DFT results

Sr2N2H (space group C2/c)
functional: AM05
formation energy: -0.75 eV/atom

BiFeO₃ (space group R3̄c)
functional: HSE
calculated band gap E_g: 2.12 eV

AlB₂N₃ (space group I4̄m2), +1.5% (110) biaxial strain
functional: PBEsol on HSE06 bands with spin–orbit coupling
spherically averaged electron mobility μ_n (300 K): 640.4 cm2/V·s
300 K electron mobility averaged within the strain plane: 749.5 cm2/V·s
μ_n (300 K, normal to strain plane): 422.4 cm2/V·s
isotropically averaged hole mobility (T = 300 K): 123.7 cm2/V·s
hole mobility at room temperature averaged over directions in the strained plane: 107.2 cm2/V·s
out-of-plane hole mobility at room temperature (normal to the strain plane): 156.9 cm2/V·s

ordered Si₀.₇₅Ge₀.₂₅O₂ (space group P1)
functional: r²SCAN
ρ: 2.586 g/cc
mean NN distance: 1.623 Å
lattice parameter a: 4.995 Å
cell length b: 5.027 Å
unit-cell edge length c: 8.330 Å
mean nearest-neighbour (NN) distance of germanium for a coordination number of 4: 1.733 Å

SrMgPO₄F (space group C2/c)
functional: r²SCAN
static dielectric constant: 10.3

SnCu (space group P6/mmm)
functional: GAM
average DOS within approximately ±0.2 eV of the Fermi level: 0.422 states/eV per atom
structural energy difference relative to the P63/mmc form: -42.71 meV/atom

MnFeSn2 (space group Fm-3m)
functional: PET-OMat-S (machine-learned potential)
Voigt–Reuss–Hill shear modulus: 30.24 GPa
VRH-averaged elastic modulus E: 83.06 GPa
second-order elastic constant C11: 177.2 GPa
second-order elastic constant C12: 75.42 GPa
second-order elastic constant C44: 21.05 GPa
VRH Poisson's ratio: 0.373

calcium titanate-type MgAl₂O₄, uniaxial ε_[001] = +1%, ε_⊥ = 0
functional: rigid-ion Morse (force field)
strain energy: 0.974 meV/atom
uniaxial stress (tension positive): 3.633 GPa

La₃CoSb (space group Pm3̄m)
functional: MACE-MPA-0 (machine-learned potential)
formation energy: -0.57 eV/atom

ordered Ga₀.₆₂₅Al₀.₃₇₅Sb (space group R3m)
functional: r²SCAN
average volume per atom: 29.1 Å³/atom

BaAu₃Ag₂ (space group P6/mmm)
functional: r²SCAN
formation energy: -0.38 eV/atom

Nb₃ZrTi₂N₆ (space group P4/mmm)
functional: HSE
calculated band gap E_g: 0.00 eV